[rMS-RPBEl] monoclinic Ag6InSn2 (C2/m, monoclinic): E_form = 0.0 eV per atom
[DFT-r2SCAN] cubic SiTe2 (Pa-3, cubic), -1.6% [111] uniaxial strain: lattice parameter a = 6.783 Å, D_calc = 6.030 g/cm^3, average nearest-neighbor distance ⟨dNN⟩ = 2.773 Å, shortest center-to-vertex distance in the Te coordination polyhedron = 2.766 Å, longest center-to-vertex distance in the Te coordination polyhedron = 3.366 Å, average transverse strain = 0.532 %; vs measured: unstrained SiTe2 (CdI2 type, P-3m1): density = 4.39 g/cm³ (pycnometry)
[DFT-PBEsol] tetragonal V5S4 (I4/m, tetragonal): electronic density of states near the Fermi level (within about 0.2 eV) = 0.630 states/eV per atom
[DFT (LDA)] Sn2TiSSe5 (P3m1): lowest zone-centre optic mode frequency (negative when imaginary) = 20.05 1/cm
[DFT-r2SCAN] trigonal MgInFeCl6 (P312, trigonal): V/N = 24 Å3/atom
[DFT-PBEsol] rhombohedral YFe3B4O12 (R32, rhombohedral), at p = 16 GPa: net magnetic moment μ = 0.7 Bohr magnetons per atom
[DFT-r2SCAN] rhombohedral LaIrH6 (R-3m, rhombohedral): K0 = 74 GPa
[revTPSS] Ge3Si4C3 (R3m), on the lattice of Sn3Si4C3 (remark: doubtful): electronic density of states near the Fermi level (within about 0.2 eV) = 0.109 states/eV per atom
[SevenNet-l3i5 (machine-learned potential)] tetragonal Zr5Ir4Co (P4/mmm, tetragonal): V/N = 18 Å3/atom
[DFT-PBEsol] Ca2MoRuO6 (C2/m): E_form = -2.2 eV per atom
[PET-OMat-S (machine-learned potential)] tetragonal Nb2MnCu9 (P4/mmm, tetragonal) (remark: not the ground state): E_form = 0.2 eV per atom
[DFT-PBEsol] orthorhombic LaZnGa (Imma, orthorhombic): K0 = 72 GPa
[DFT-PBEsol] orthorhombic La4PtSe3 (Cmmm, orthorhombic), -0.5% [010] uniaxial strain: electronic density of states near the Fermi level (within about 0.2 eV) = 0.666 states/eV per atom, total energy per atom referenced to zero strain = 0.279 meV atom⁻¹, longitudinal stress in uniaxial tension (+) or compression (−) = -0.599 GPa
[PET-OMAD-S (machine-learned potential)] orthorhombic BaZnInGa2 (Imm2, orthorhombic): shear modulus (VRH average) = 29.16 GPa, VRH Young's modulus = 72.53 GPa, Poisson's ratio (Hill) = 0.244, polycrystalline longitudinal sound velocity = 3.611 km/s, aggregate shear-wave velocity VS = 2.102 km/s, ΘD (elastic) = 244.1 K
[DFT-PBEsol] tetragonal LuFeNO (P4/mmm, tetragonal), ↑↑↓↓ spin order: net magnetic moment μ = 0.0 Bohr magnetons per atom
[r2SCAN-L] Yb2O2S (P-3m1), at 3 GPa (remark: 4f levels left out): theoretical electronic band gap = 3.4 eV
[HISS] orthorhombic Co7Ni5 (Pmm2, orthorhombic), +1% [001] uniaxial strain: theoretical electronic band gap = 0.0 eV
[HSE12] tetragonal CuAgB2S4 (I-4, tetragonal): theoretical electronic band gap = 3.2 eV
[HLE16] LuBiC3N6 (R3), +2% biaxial strain in the (0001) plane, other dimensions held: effective mass of electrons = 1.40 m_e
[TPSSh] orthorhombic AgHgS (Ima2, orthorhombic): threshold energy for strong absorption (10 per micrometer) = 2.167 eV, reflectance at 589 nm = 34.30 %, index of refraction at 589 nm = 3.793, optical constant k at λ = 589 nm = 0.345, index of refraction at 193 nm = 1.673, optical constant k at λ = 193 nm = 1.738
[DFT-r2SCAN] triclinic Na4Li4HfTiO8 (P-1, triclinic): V/N = 11 Å3/atom
[r2SCAN+rVV10] orthorhombic Ti2VMoTe8 (Pmm2, orthorhombic): net magnetic moment μ = 0.1 Bohr magnetons per atom
[DFT-r2SCAN] orthorhombic In3Al2B3P8 (P222, orthorhombic): longest center-to-vertex distance in the P coordination polyhedron = 2.475 Å
[DFT-PBEsol] hexagonal BaZrAs2 (P63/mmc, hexagonal), +1% (10-10) biaxial strain: electronic density of states near the Fermi level (within about 0.2 eV) = 0.209 states/eV per atom, total energy per atom referenced to zero strain = 1.827 meV atom⁻¹, average in-plane stress (σxx + σyy)/2 (tensile > 0) = 1.153 GPa